Simulation summary

* AlN(10-10), with one OH on each top Al and one H on each top N, Cl atom (bonded to Ti; one of 4 alike) of intact adsorbed TiCl4, coverage 1.08 per nm²: r2SCAN+rVV10 (remark: the surface is metastable, as it has a lower form) r(Cl-Ti) 2.31 angstrom, vertical position with respect to the top non-H surface atom prior to adsorption 1.3 angstrom
* amorphous ZrF4, reaction Zr* + pyridine(g) → Zr(py)* (py = pyridine) at a top Zr atom (originally bonded to 6 F), 1.39 nm² cell: ωB97M-V//r2SCAN+rVV10 (remark: not checked against measurements; one site of one small amorphous model) ΔE_rxn for the ligand-uptake step -1.60 eV
* boundary diffusion of the substitutional-Si/Al-site-vacancy pair along the Σ3 (112) symmetric tilt boundary with [1-10] tilt axis in CsCl-type IrAl: PBEsol (remark: not checked against measurements) activation energy for migration along [1-10] 2.08 eV, activation energy for migration along [11-1] 2.75 eV, minimum migration barrier over directions, relative to the bulk value -0.48 eV, migration barrier in the easiest direction minus the bulk's, plus the segregation energy -0.42 eV
* diffusion of the pair of substitutional P and a vacancy on Al sites along the (112)[1-10] symmetric tilt grain boundary in θ-CuAl2: RPBE (remark: not checked against measurements; a lower path may exist) activation energy for migration along [11-1] 1.05 eV
* atomic Cl adsorbed on Si-terminated IrSi(011) (axes b < a < c) precovered with 5.1 OH per nm², 1.57 nm² cell: rev-vdW-DF2 net Bader charge of the adsorbate -0.39 e, adsorption-induced work function shift Δφ 0.06 eV, ω_max of the adsorbate (harmonic) 232 cm^-1
* quartz (SiO2) [P3221, no. 154], Ge–H complex (Ge_Si–H_i), most stable geometry for each charge state: HSE06 (remark: not checked against measurements) charge-state +1 relaxation volume, Fermi level pinned to the valence band edge 0.3 Å3, relaxation volume ΔV_rel of the +1 charge state, Fermi energy at the conduction band edge 17.1 Å3, linear strain dependence of the formation energy under in-plane biaxial tension on (001), defect charge +1, Fermi level pinned at the valence band edge 2 meV/%, strain sensitivity of the defect formation energy under [100] uniaxial tensile stress, signed minimum over orientations (q = +1, Fermi level at VBM) -15 meV/%, max. dE_f/dε over orientations (uniaxial stress ∥ [100], tensile ε > 0, q = +1, EF = E_VBM) 9 meV/%
* Si, N–S complex (N_Si–S_Si), charge 0, spin 1/2, about C3v symmetry, nucleus: Si with 4 Si at 2.35 to 2.36 Å, 3.84 Å from the atom with the most spin, mean of 3 alike: r2SCAN on HSE06 geometries (remark: the cell is far too small for this state; sensitive to the k-mesh; the isotropic part lacks core polarization) isotropic ²⁹Si hyperfine parameter A_iso -12.2 MHz, A_dip(²⁹Si) (A∥ = A_iso + 2A_dip) -0.55 MHz
* clean Ge(001)-(2×1), reaction In (second layer) + Ge (top layer) → In (top layer) + Ge (second layer) (direct exchange between the top two layers; the two bonded atoms swap places directly, with no adatom or vacancy to help), cell cross-section 2.56 nm² parallel to the surface: r2SCAN+rVV10 (remark: not checked against measurements; the reference surface relaxed to a lower form) activation energy Ea 0.86 eV
* In-Zn-O in the amorphous phase (In:Zn at. ratio 1:3), O atom (bonded to 1 In and 3 Zn; 3.91 Å from the defect) at interstitial H (charge -1; as H on metal; nearest metals Zn at 1.6 Å, Zn at 2.4 Å, Zn at 2.4 Å, Zn at 2.7 Å and Zn at 3.2 Å): HSE06 on r2SCAN geometries (remark: such values missed their lab check; a learned potential made the glass; usually not the lowest form at this charge; includes a lasting rearrangement of the glass) nuclear quadrupole coupling constant C_Q of ¹⁷O -2.86 MHz
* (0001)-oriented hexagonal La2O3 with a hydroxylated surface carrying 10.0 OH sites per nm², surface O atom (bonded to O and 5 La; 3.5 Å below the adsorbate-free surface's top heavy atom) beside reacted ClF3 (split into ClF2 (on La) and F (on La)), surface coverage 0.83 nm⁻²: PBEsol ΔSCF on r2SCAN+rVV10 geometries (remark: its lab check passed, but had no case like this; one of several forms of this termination; the surface is metastable, as it has a lower form; other products may be lower; a little less sure, as it converged slowly) O 1s binding energy (referenced to the vacuum level of the adsorbate-free surface, calibrated to one measured line) 535.31 eV
* hydroxylated m-HfO2(-111) (2.3 terminal OH nm⁻², 2.3 bridging OH nm⁻²), reaction O-H* + ZrI4 → O-ZrI3* + HI (first ligand exchange), calculated in a cell of 1.31 square nanometers: rev-vdW-DF2//r2SCAN+rVV10 (remark: r2SCAN+rVV10 missed its lab check on barriers; other bonds change too) barrier height relative to the starting point of the path 1.04 eV, TS energy relative to isolated reactants -1.45 eV, ΔE‡_rev (from an intermediate) 1.26 eV, maximum rise in energy from any state to a later one on the full reaction and desorption profile 1.21 eV
* amorphous Ga-Zn oxide (Ga:Zn = 2:1), Zn atom (neighbours O at 1.93, 1.94, 1.99 and 2.05 Å; nearest metal Zn at 2.68 Å; 2.5 Å from the defect) at interstitial H (charge +1; as a hydroxyl; nearest metals Ga at 2.4 Å, Zn at 2.5 Å, Ga at 2.6 Å, Ga at 3.0 Å and Ga at 3.1 Å): LAK on r2SCAN geometries (remark: such values missed their lab check; a learned potential made the glass; the sign means little, as η is near 1) ⁶⁷Zn quadrupole coupling constant (C_Q) -18.2 MHz, electric-field-gradient (EFG) asymmetry η 0.91
* gas-phase dissociative electron attachment e⁻ + ZrH(iPr)3 → ZrH(iPr)2⁻ (rearranged) + iPr: ωB97M-V//ωB97X-D3(BJ) (remark: not checked against measurements; a ground state's spin is unsure) thermodynamic threshold (T = 0 K) 2.46 eV
* Pt atom dissolved interstitially in amorphous Al2O3, defect charge +3, EF at mid-gap, mean over cells (lowest-energy site in each): HSE06 on r2SCAN geometries (remark: not checked against measurements; a learned potential made the glass) solution energy referenced to the isolated Pt atom 0.55 eV
* Ga-Zn-O in the amorphous phase (Ga:Zn at. ratio 1:5), H atom (neighbours Zn at 1.66 Å (which has 3 O), Zn at 1.68 Å (4 O); nearest O at 2.61 and 2.78 Å) at interstitial H (charge -1; as H on metal; nearest metals Zn at 1.7 Å, Zn at 1.7 Å, Ga at 2.9 Å, Zn at 3.2 Å and Zn at 3.2 Å): LAK on r2SCAN geometries (remark: such values missed their lab check, which had only other elements; a learned potential made the glass; usually not the lowest form at this charge) ²H C_Q -0.042 MHz, electric-field-gradient (EFG) asymmetry η 0.77
* brookite TiO2(010) (Pbca, free-standing slab, 6 cation layers), H2O adsorbed on both surfaces at 2 per 47 Å² each, indexed to lattice parameters 9.2, 5.4 and 5.1 Å: one-shot HSE06 on r2SCAN+rVV10 orbitals and geometries (remark: not checked against measurements; sensitive to the arrangement of H; one-shot gaps come out too wide in this compound; the k-mesh can miss a band edge) electron affinity from the bulk CBM, averaged over both surfaces 3.57 eV
* a single Mg adatom on Ag(111): PBEsol (remark: the same calculation in r2SCAN+rVV10 missed its lab check on barriers) minimum activation energy for surface diffusion by hopping 0.042 eV
* aqueous-phase [Pt(C2O4)(OH)(H2O)]−, square planar, singlet, ligand bound by 2 carboxyl O; ligand, in any protonation state: oxalate: B3LYP-D4/C-PCM with no outer waters d(O–H) of the most positively charged hydrogen 0.974 angstrom, zero-point vibrational energy (ZPVE) 171.0 kJ mol⁻¹, co-ordination number of the platinum centre 4
* a-InGaZnO (In:Ga:Zn = 5:1:6) with one O atom replaced by F: r2SCAN (remark: a learned potential made the glass; not checked against measurements; some of the neutral vacancies are shallow in r2SCAN, and may ionise in a larger cell) standard deviation over sites of the Fermi level, counted upwards from the conduction band minimum, at which the ion takes two electrons and parts into a neutral O vacancy and a distant ion (charge +1) 0.25 eV
* C2H5 ligand loss (Al(Me-amd)(C2H5)* → Al(Me-amd)* + C2H5*) on RuAl(110) with mixed Al/Ru termination, Me-amd: N,N'-dimethylacetamidinate: r2SCAN+rVV10//rev-vdW-DF2 (remark: this method puts whole depositions too far uphill; the slab's lower magnetic state isn't used) reaction energy with each species adsorbed separately -0.25 eV
* reduction half-reaction of [MoOF(OH)3(H2O)]⁻ in aqueous solution, [MoOF(OH)3(H2O)]⁻ + H⁺ + e⁻ → [MoF(OH)4(H2O)]⁻: r2SCAN-D4/SMD//B3LYP-D4 with 12 explicit outer waters (remark: the method's mean absolute error on like measurements is 0.30 V) standard reduction potential vs. SHE -0.64 V
* pristine tungsten (110) substrate, Cl atom (bonded to Ta) of intact adsorbed TaCl5, surface coverage 0.88 nm⁻²: r2SCAN ΔSCF on r2SCAN+rVV10 geometries (remark: not checked against measurements; partly dissociated, with a bond stretched by over 18%; at best metastable, as a reacted form is lower; a charge-transfer final state, so the main line may lie higher) ΔEB(Cl 2p3/2) + Φ(adsorbate-free surface), relative to the average over 5 Cl bonded to Ta in gaseous TaCl5 -2.78 eV, final-state (screening) part of the Cl 2p3/2 shift (relative to Cl bonded to Ta in gaseous TaCl5, a mean over 5 such atoms, after adding the adsorbate-free surface's work function) -1.95 eV
* β-Si3N4 (0001) surface holding 6.0 F atoms and 6.0 NH species per nm², C atom (bonded to 3 H and Al; one of 2 alike) of intact adsorbed AlMe2Cl, surface coverage 0.67 nm⁻²: HSE06 ΔSCF on r2SCAN+rVV10 geometries (remark: not checked against measurements) ΔBE(C 1s) vs. C bonded to 3 H and Al in AlMe2Cl(g) -1.42 eV
* AlAs (F-43m) with Ge on 3.12% of the Al sites (6.8×10²⁰ cm⁻³), periodic array of neutral dopants, at the undoped r2SCAN lattice, no spin-orbit coupling: r2SCAN (remark: not checked against measurements) calculated mean energy of the in-gap dopant band (majority spin, VBM = 0) 1.68 eV, calculated bottom of the majority-spin impurity band in the band gap, measured from the valence band maximum 1.34 eV, calculated top of the spin-up (majority) in-gap impurity band, referenced to the valence band top 1.77 eV, electron occupancy of the in-gap impurity band in the majority-spin channel 85 %, Ge contribution to the majority-spin impurity band in the band gap 30 %, percentage of the dopant-induced majority-spin band in the gap residing on the atoms next to germanium 43 %
* hydroxylated alpha-phase Al2O3 (0001) with 15.3 × 10¹⁴ bridging OH groups per cm², N atom (in a molecule with no bond to the surface; bonded to 2 C and Si; accepting an H bond from O; one of 2 alike) of intact adsorbed SiMe2(NMe2)2, surface coverage 0.73 nm⁻²: HSE06 ΔSCF on r2SCAN+rVV10 geometries (remark: not checked against measurements) N 1s XPS chemical shift vs. N bonded to 2 C and one Si in gas-phase BDMADMS -0.44 eV
* gaseous Ti(NEtMe)2, name: bis(ethylmethylamido)titanium: G0W0@ωB97X-D3(BJ)//ωB97X-D3(BJ) (remark: not checked against measurements) vertical ionization energy from occupied level 13 (counted from the HOMO, degenerate levels as one) 14.5 eV, vertical ionization energy from occupied level 14 (counted from the HOMO, degenerate levels as one) 15.0 eV, vertical ionization energy from occupied level 15 (counted from the HOMO, degenerate levels as one) 15.4 eV, vertical ionization energy from occupied level 16 (counted from the HOMO, degenerate levels as one) 15.5 eV, vertical ionization energy from occupied level 17 (counted from the HOMO, degenerate levels as one) 16.0 eV, vertical ionization energy from occupied level 18 (counted from the HOMO, degenerate levels as one) 19.0 eV
* gas-phase dissociative electron attachment e⁻ + CrO2(OH)(OiPr) → CrO2(OH)⁻ + OiPr: r2SCAN-D4//ωB97X-D3(BJ) (remark: not checked against measurements; the double hybrid and the other functionals disagree) thermodynamic threshold (T = 0 K) 1.18 eV
* decomposition of adsorbed SiHCl3 to adsorbed SiCl3 and adsorbed H on silicon-terminated Mo3Si(110) with 8.9 preadsorbed silicon atoms per square nanometer, 1.35 nm² of surface per periodic cell: r2SCAN+rVV10//rev-vdW-DF2 (remark: the same calculation in rev-vdW-DF2 missed its lab check on clean surfaces' barriers; it binds differently on the clean surface; the clean surface's value is doubtful) transition-state energy relative to that on the clean surface, both referenced to the gas phase 0.49 eV
* gaseous Ti(OMe)4, name: tetramethoxotitanium: binary-encounter-Bethe (BEB) theory on G0W0 levels//ωB97X-D3(BJ) (remark: not checked against measurements) total electron-impact ionization cross section at the peak 23.5 Å², electron energy at the ionization cross section maximum 82 eV
* In-Ga-O in the amorphous phase (In:Ga at. ratio 1:1), O atom (bonded to 1 In and 2 Ga; 3.41 Å from the defect) at interstitial H (charge +1; as a hydroxyl; nearest metals In at 2.5 Å, Ga at 2.7 Å, In at 2.7 Å, In at 2.8 Å and Ga at 2.9 Å): HSE06 on r2SCAN geometries (remark: such values missed their lab check; a learned potential made the glass) nuclear quadrupole coupling constant C_Q of ¹⁷O 5.98 MHz
* O_i defect in amorphous In-Ga-Zn oxide, cation ratio In:Ga:Zn = 2:1:2: r2SCAN (remark: a learned potential made the glass; not checked against measurements; it may sooner change its charge at most sites; a lower hop is often missed) standard deviation over sites of the lowest single-hop barrier (charge 0, the O-O bond passes to another pair of O) 0.14 eV
* Re6 cluster on Ir(111), non-reacted adsorption configuration: RPBE (remark: the same calculation in r2SCAN+rVV10 missed its lab check) heaped or upright minus flat-lying energy difference 0.63 eV